DFT results

dielectric-dependent range-separated hybrid r2SCAN run on OH on S's site in free-standing monolayer WSSe (Janus 2H) (remark: such values missed their lab check) finished: (+1/0) charge transition level above the VBM = 1.87 eV, (+1/0) charge transition level below the CBM = 0.90 eV, absolute (+1/0) transition level (vacuum level = 0) = -4.25 eV, (0/-1) charge transition level above the VBM = 2.57 eV, (0/-1) charge transition level below the CBM = 0.19 eV, absolute (0/-1) transition level (vacuum level = 0) = -3.54 eV
r2SCAN with HSE06 band edges run on Al₃As₄In (space group P4̄3m, #215), substitutional Sn impurity at the In site (Sn_In), ordered phase of the alloy (remark: this method missed its lab check) finished: (+1/0) charge transition level above the VBM = 1.97 eV, (+1/0) charge transition level below the CBM = 0.18 eV
DD-RSH-CAM run on AlInP₂ (space group P4̄m2, #115), As interstitial (Asᵢ) (remark: a lower state may be missing; a charge may not be stable; this method missed its lab check) finished: (+3/+1) charge transition level above the VBM = 0.14 eV, (+3/+1) charge transition level below the CBM = 2.24 eV
r2SCAN with HSE06 band edges run on ordered inverse spinel O₄SnZn₂ (space group P4₁22, #91), P interstitial (Pᵢ) (remark: a lower state may be missing; a charge may not be stable; an unsure finite-size correction; the host's gap may be too narrow) finished: (+3/+1) charge transition level above the VBM = 3.01 eV, (+3/+1) charge transition level below the CBM = 0.26 eV
HISS run on α-quartz O₂Si (space group P3₂21, #154), P–O defect pair (P_Si–Oᵢ), spin state with total moment 1 μB for defect charge 0 and 0 μB for defect charge -1, metastable form of the defect at charge 0 (remark: this method missed its lab check) finished: (0/-1) charge transition level above the VBM = 3.49 eV, (0/-1) charge transition level below the CBM = 5.49 eV
DD-RSH-CAM run on luzonite AlAs₄Ga₃, H interstitial (Hᵢ), ordered phase of the alloy (remark: a lower state may be missing; this method missed its lab check) finished: (+1/-1) charge transition level above the VBM = 0.91 eV, (+1/-1) charge transition level below the CBM = 0.98 eV
DFT-r2SCAN run on zinc-blende AsGa (space group F4̄3m, #216), N–vacancy defect pair (N_As–V_As), net spin moment: 0 μB for charge +3, 1 μB for charge +2 (remark: one charge is never the lowest (negative U); one charge would lose its carrier to a band; this method missed its lab check) finished: (+3/+2) charge transition level above the VBM = -0.01 eV, (+3/+2) charge transition level below the CBM = 0.96 eV
r2SCAN+rVV10 + spin-orbit coupling run on indium adatom on free-standing single-layer 1T-ZrS₂ (remark: a shallow level, mostly set by the cell's size; depends on the cell's size; such values missed their lab check) finished: (+1/0) charge transition level above the VBM = 1.28 eV, (+1/0) charge transition level below the CBM = 0.21 eV, absolute (+1/0) transition level (vacuum level = 0) = -5.48 eV